{"compound": "TiAl3", "space_group": "I4/mmm", "system": "La on Al's site, the lowest of the inequivalent sites", "method": "RPBE on r2SCAN geometries", "remark": "not checked against measurements", "heat of solution of lanthanum (references: bulk La and bulk Al) [eV]": 2.29}
{"compound": "PtAl2 (platinum dialuminide)", "space_group": "Fm-3m", "system": "chlorine interstitial defect (Cl_i), energetically most favorable site, gaseous Cl2 as the Cl reservoir", "method": "RPBE on rescaled r2SCAN geometries", "remark": "not checked against measurements; a lower, broken-up form of the interstitial isn't counted", "solution energy without ZPE correction [eV]": 2.52, "dissolution energy with r2SCAN zero-point correction [eV]": 2.54}
{"compound": "Ru_i in amorphous In2O3", "system": "charge state -1, EF at midgap, averaged over the lowest-energy site of each cell", "method": "r²SCAN", "remark": "not checked against measurements; a learned potential made the glass; charge or spin leaves the guest in some cells", "solution energy relative to bulk Ru [eV]": 2.92, "insertion energy relative to an isolated Ru atom [eV]": -3.36}
{"compound": "NiAl (nickel monoaluminide)", "space_group": "Pm-3m", "system": "substitutional rhodium on the nickel site (Rh_Ni), chemical-potential range limited by precipitation of the pure elements or by vacancies forming spontaneously, without other compounds as competing phases", "method": "PBEsol on r2SCAN geometries", "remark": "not checked against measurements", "solution energy of Rh under Ni-rich conditions, relative to bulk Rh [eV]": -0.57, "solution energy of Rh under Al-rich conditions, relative to bulk Rh [eV]": -1.69}
{"compound": "one excess Sr atom in organosilicate low-k dielectric (SiCOH) with 1/4 of bridges as CH2", "system": "charge state +1, EF at midgap, averaged over the lowest-energy site of each cell", "method": "r2SCAN+rVV10 on r2SCAN geometries", "remark": "not checked against measurements; the glass is a bond-switching model", "solution energy relative to bulk Sr [eV]": -0.51, "insertion energy relative to an isolated Sr atom [eV]": -2.49}
{"compound": "low-density SiO2 glass", "system": "one triplet O2 molecule, lowest-energy interstitial site of one cell, centre 3.15 Å from the nearest pristine host atom, shortest nonbonded contact O···O 3.11 Å", "method": "r2SCAN on r2SCAN+rVV10 geometries", "remark": "not checked against measurements; the glass is a bond-switching model; the search can miss sites where the gas takes an electron or reacts", "gas insertion energy E_ins (w.r.t. the free gas, negative for binding) [eV]": -0.11}
{"compound": "P_i in amorphous TaN", "system": "relaxation started from the biggest holes in the network, averaged over sites", "method": "r²SCAN", "remark": "not checked against measurements; a learned potential made the glass; the glass settled further at some sites", "solution energy relative to bulk P [eV]": 0.21}
{"compound": "added Ir atom in a-SiN:H (H content 20 at.%)", "system": "charge state +3, EF at midgap, averaged over the lowest-energy site of each cell", "method": "r2SCAN+rVV10 on r2SCAN geometries", "remark": "not checked against measurements; the glass is a bond-switching model; the glass settled further in some cells", "solution energy relative to bulk Ir [eV]": 6.33, "insertion energy relative to an isolated Ir atom [eV]": -1.24}